1. NbB2 (niobium diboride) (P6/mmm, No. 191), point defect Cl_i, lowest-energy site, Cl coordinated by 1 B, Cl from HCl with H2 released: r²SCAN (remark: not checked against measurements; the real crystal is probably full of vacancies, unlike this ideal one; the small cell strains the interstitial, raising its energy) heat of solution without zero-point correction 12.25 eV, heat of solution with zero-point correction 12.29 eV
2. Ni3Si (trinickel silicide) (Pm-3m, No. 221), one Ar atom captured by the Si monovacancy, Ar coordinated by 12 Ni, vacancy formation energy included, Ar referenced to Ar gas and removed Si to elemental Si: RPBE on rescaled r²SCAN geometries (remark: not checked against measurements) heat of solution without zero-point correction 8.74 eV, ΔE_sol (with r2SCAN ZPE correction) 8.77 eV
3. VN (vanadium nitride) (P-6m2, No. 187), point defect Ir_i: r²SCAN (remark: not checked against measurements; it pushes an atom of N off its site) solution energy of Ir relative to bulk Ir 13.53 eV
4. AlSc (Pm-3m, No. 221), point defect La_Sc: optB86b-vdW on r²SCAN geometries (remark: not checked against measurements; may not be converged with the cell's size) solution energy of La relative to bulk La and bulk Sc 0.86 eV
5. interstitially incorporated Rh in amorphous W2N, relaxation started from the biggest holes in the network, averaged over sites: RPBE on r²SCAN geometries (remark: not checked against measurements; a learned potential made the glass; the glass settled further at some sites; an estimate, as the glass settled further at some sites) solution energy relative to bulk Rh 0.07 eV
6. interstitially incorporated Rh in amorphous Hf2Si2O5N2, charge q = +3, E_F − E_VBM = E_g/2, mean of the per-cell minimum-energy sites: PBEsol on r²SCAN geometries (remark: not checked against measurements; a learned potential made the glass; charge or spin leaves the guest in some cells; this method may prefer other sites) solution energy relative to bulk Rh 3.59 eV, E_sol vs. isolated Rh atom -3.08 eV
7. HfC (Fm-3m), F trapped at a vacancy of C, F next to 6 Hf, including the vacancy's formation, F taken from F2 gas, removed C referred to the pure element: r²SCAN+rVV10 on rescaled r²SCAN geometries (remark: not checked against measurements) heat of solution without zero-point correction -3.41 eV, ΔE_sol (with r2SCAN ZPE correction) -3.39 eV
8. WN (tungsten mononitride) (Pm-3m, No. 221), point defect Pd_W, rich limits from the elemental reference phases or the onset of spontaneous vacancy formation, neglecting secondary compound phases: optB86b-vdW on r²SCAN geometries (remark: not checked against measurements) heat of solution of bulk palladium at the W-rich limit 3.30 eV, heat of solution of bulk palladium at the N-rich limit 2.22 eV
9. Al3Sc (scandium trialuminide) (Pm-3m, No. 221), point defect Re_Sc: RPBE on r²SCAN geometries (remark: not checked against measurements) solution energy of Re relative to bulk Re and bulk Sc 2.42 eV
10. N5Ta4 (I4/m, No. 87), point defect Ir_i: RPBE on r²SCAN geometries (remark: not checked against measurements) solution energy of Ir relative to bulk Ir 4.44 eV
11. interstitially incorporated Mo in amorphous Y2O3, q = 0, average of the lowest-energy sites of the cells: HSE06 on r²SCAN geometries (remark: not checked against measurements; a learned potential made the glass; charge or spin leaves the guest in some cells; the glass settled further in some cells) E_sol vs. isolated Mo atom -1.49 eV
12. MoC (molybdenum monocarbide) (P-6m2, No. 187), point defect Pd_Mo, rich limits from the elemental reference phases or the onset of spontaneous vacancy formation, neglecting secondary compound phases: optB86b-vdW on r²SCAN geometries (remark: not checked against measurements) heat of solution of bulk palladium at the Mo-rich limit 3.17 eV, heat of solution of bulk palladium at the C-rich limit 2.72 eV
13. MoP (molybdenum phosphide) (P-6m2, No. 187), point defect Li_Mo, rich limits from the elemental reference phases or the onset of spontaneous vacancy formation, neglecting secondary compound phases: optB86b-vdW on r²SCAN geometries (remark: not checked against measurements) heat of solution of bulk lithium at the Mo-rich limit 1.06 eV, heat of solution of bulk lithium at the P-rich limit -0.31 eV
14. CoAl (Pm-3m), He trapped at a vacancy of Co, He next to 8 Al and 6 Co, including the vacancy's formation, He taken from He gas, removed Co referred to the pure element: RPBE on rescaled r²SCAN geometries (remark: not checked against measurements; run without spin, though r2SCAN would give the crystal moments) heat of solution without zero-point correction 2.98 eV, ΔE_sol (with r2SCAN ZPE correction) 3.09 eV
15. ZrN (Fm-3m), Mg on Zr's site: r²SCAN (remark: not checked against measurements) solution energy of Mg relative to bulk Mg and bulk Zr 1.18 eV
16. CoSi2 (cobalt disilicide) (Fm-3m, No. 225), point defect Ca_Co: optB86b-vdW on r²SCAN geometries (remark: not checked against measurements) solution energy of Ca relative to bulk Ca and bulk Co 4.73 eV
17. TaN (P-62m), interstitial Sn: PBEsol on r²SCAN geometries (remark: not checked against measurements; may not be converged with the cell's size; it pushes an atom of N off its site) solution energy of Sn relative to bulk Sn 11.24 eV
18. VSi2 (vanadium disilicide) (P6222, No. 180), one F atom captured by the V monovacancy, F coordinated by 3 Si, vacancy formation energy included, F from HF releasing H2, removed V referenced to elemental V: r²SCAN (remark: not checked against measurements) heat of solution without zero-point correction 4.84 eV, heat of solution with zero-point correction 4.77 eV
19. MoSi2 (molybdenum disilicide) (I4/mmm, No. 139), interstitial vanadium: RPBE on r²SCAN geometries (remark: not checked against measurements; may not be converged with the cell's size) solution energy of V relative to bulk V 5.64 eV
20. Pt (Fm-3m), I trapped at a vacancy, I next to 12 Pt, including the vacancy's formation, I taken from I2 gas: PBEsol on rescaled r²SCAN geometries (remark: not checked against measurements; run without spin, though r2SCAN would give the crystal moments) heat of solution without zero-point correction 2.00 eV, ΔE_sol (with r2SCAN ZPE correction) 2.01 eV
21. ZrC (zirconium carbide) (Fm-3m, No. 225), point defect In_Zr, rich limits from the elemental reference phases or the onset of spontaneous vacancy formation, neglecting secondary compound phases: r²SCAN (remark: not checked against measurements) heat of solution of bulk indium at the Zr-rich limit 4.99 eV, heat of solution of bulk indium at the C-rich limit 3.84 eV
22. Al3Ni2 (P-3m1, No. 164), point defect Mg_Ni: RPBE on r²SCAN geometries (remark: not checked against measurements) solution energy of Mg relative to bulk Mg and bulk Ni 2.51 eV
23. WC (tungsten carbide) (P-6m2, No. 187), one N atom captured by the C monovacancy, N with 6 W and 2 C neighbors, including C vacancy formation, chemical potentials from gaseous N2 for N and the pure element for C: r²SCAN+rVV10 on rescaled r²SCAN geometries (remark: not checked against measurements) heat of solution without zero-point correction -1.30 eV, ΔE_sol (with r2SCAN ZPE correction) -1.28 eV
24. interstitial Mg in a-C:H (36 at.% H), q = 0, average of the lowest-energy sites of the cells: PBEsol on r²SCAN geometries (remark: not checked against measurements; the glass is a bond-switching model; the glass settled further in some cells) solution energy relative to bulk Mg 1.15 eV, E_sol vs. isolated Mg atom -0.56 eV
25. NbAl3 (niobium trialuminide) (I4/mmm, No. 139), point defect N_i, lowest-energy site, N coordinated by 5 Al and 1 Nb, relative to gas-phase N2: r²SCAN+rVV10 on rescaled r²SCAN geometries (remark: not checked against measurements) heat of solution without zero-point correction 0.58 eV, ΔE_sol (with r2SCAN ZPE correction) 0.60 eV
26. interstitially incorporated Ag in amorphous La2Si2O7, charge q = -1, E_F − E_VBM = E_g/2, mean of the per-cell minimum-energy sites: DD-PBE0 on r²SCAN geometries (remark: not checked against measurements; a learned potential made the glass) E_sol vs. isolated Ag atom 1.15 eV
27. interstitially incorporated Ni in amorphous GeSe, charge q = +2, E_F − E_VBM = E_g/2, mean of the per-cell minimum-energy sites: DD-PBE0 on r²SCAN geometries (remark: not checked against measurements; a learned potential made the glass) E_sol vs. isolated Ni atom -4.02 eV
28. extra W atom in borosilicate glass with four B to 15 Si, charge q = +3, E_F − E_VBM = E_g/2, mean of the per-cell minimum-energy sites: r²SCAN+rVV10 on r²SCAN geometries (remark: not checked against measurements; the glass is a bond-switching model) solution energy relative to bulk W 10.08 eV, E_sol vs. isolated W atom 1.72 eV
29. TaSi2 (P6222), H trapped at a vacancy of Si, H next to 2 Ta and 2 Si, including the vacancy's formation, H taken from H2 gas, removed Si referred to the pure element: RPBE on rescaled r²SCAN geometries (remark: not checked against measurements) heat of solution without zero-point correction 1.99 eV, ΔE_sol (with r2SCAN ZPE correction) 2.03 eV
30. one Ni atom inserted into a silicon-rich a-SiN:H network containing 13% hydrogen, charge q = +2, E_F − E_VBM = E_g/2, mean of the per-cell minimum-energy sites: PBEsol on r²SCAN geometries (remark: not checked against measurements; the glass is a bond-switching model; the glass settled further in some cells) solution energy relative to bulk Ni 2.68 eV, E_sol vs. isolated Ni atom -2.78 eV
31. interstitially incorporated Ge in amorphous Ta2N, relaxation started from the biggest holes in the network, averaged over sites: PBEsol on r²SCAN geometries (remark: not checked against measurements; a learned potential made the glass; the glass settled further at some sites) solution energy relative to bulk Ge -0.59 eV
32. Co (cobalt) (Fm-3m, No. 225), point defect He_i, FM, lowest-energy site, He with 4 Co neighbours, relative to gas-phase He: r²SCAN on rescaled RPBE geometries (remark: not checked against measurements; this functional tends to overestimate metals' moments) heat of solution without zero-point correction 5.02 eV, ZPE-corrected solution energy (ZPE from RPBE) 5.11 eV